Ga₃Al₂P₂As₃ [Cm, no. 8], neutral aluminum on the arsenic site (next to 3 Al and 1 Ga), 30-atom cell, from the pure elements
functional: GGA-PBEsol
remark: doubtful
E_form: 3.5 eV

LaZnSi [I4̄m2, no. 119], neutral zinc vacancy, 30-atom cell, from the pure elements
functional: SOGGA
remark: doubtful: it includes the strain energy of another functional's geometry
E_form: 1.6 eV

Ti₃Cu [P4/mmm, no. 123], neutral titanium vacancy (next to 12 Ti), 32-atom cell, Cu-rich
functional: BEEF-vdW
remark: doubtful: it includes the strain energy of another functional's geometry
E_form: 2.9 eV

Mo₂Ru₂CN [Pm, no. 6], neutral ruthenium on the molybdenum site (next to 2 C and 1 N), 36-atom cell, from the pure elements
functional: r²SCAN
E_form: 0.8 eV